Task: estimate the rev-vdW-DF2 result for an ordered monolayer of the carboxylic acid C12H24O2 (R-COOH → RCOO* + ½ H2, R = undecyl) on clean W(110) single-crystal surface (molecular coverage 3.54 nm⁻², 1 per periodic cell) (remark: a carboxylate has bent over, and binds through its carbon too).
Answer: number of gauche bonds in the tails 0 per cell, mean number of bonds to the surface 6 per molecule, mean bond length from the molecule's O to the surface's W 2.19 Å and mean bond length from the molecule's C to the surface's W 2.46 Å